Simulation summary

| compound | symmetry | case | theory | remark | surface formation energy [J/m2] |
|---|---|---|---|---|---|
| AgSn2Se3 | Immm, No. 71 | (010) slab, 11.4-Å-thick slab | LDA | doubtful: it includes the strain energy of another functional's geometry | 0.39 |
| VHfTaC3 | I4mm, No. 107 | (110) slab, 4.4-Å-thick slab | r2SCAN+D3(BJ) | - | 2.04 |
| RbTlAu2I4 | I222, No. 23 | (001) slab, 13.0-Å-thick slab | PET-MAD-S 1.6 (machine-learned potential) | - | 0.11 |
| YRh2B2C | I4/mmm, No. 139 | (100) slab, 9.4-Å-thick slab | SCAN+rVV10 | doubtful: it includes the strain energy of another functional's geometry | 2.28 |
| VPd2Zn | P4/mmm, No. 123 | (110) slab, 5.8-Å-thick slab | HSE06 | doubtful: it includes the strain energy of another functional's geometry | 1.69 |
| CaTl2Br4 | C2/m, No. 12 | (001) slab, 15.8-Å-thick slab | PBEsol | - | 0.08 |
| TaMoAs2 | P-3m1 | (10-10) surface, 5.7 Å film | HSE06 | doubtful: it includes the strain energy of another functional's geometry | 1.31 |
| KICl2 | P63/mmc | (11-20) surface, 12.5 Å film | LDA | - | 0.17 |
| ordered K2Mg0.5Cd0.5Sn | P-6m2, No. 187 | (11-20) slab, 10.4-Å-thick slab | r2SCAN+rVV10 | doubtful: it includes the strain energy of another functional's geometry | 0.41 |
| Nb3Se4 | P63/m, No. 176 | (0001) slab, 6.9-Å-thick slab | vdW-DF-C09 | doubtful: it includes the strain energy of another functional's geometry | 1.31 |
| Ti2V2CN3 | R-3m | (11-20) surface, 5.9 Å film | PBEsol | - | 2.77 |
| Co2Ni3 | I4/mmm, No. 139 | (110) slab, 5.2-Å-thick slab | r²SCAN | doubtful: it includes the strain energy of another functional's geometry | 2.52 |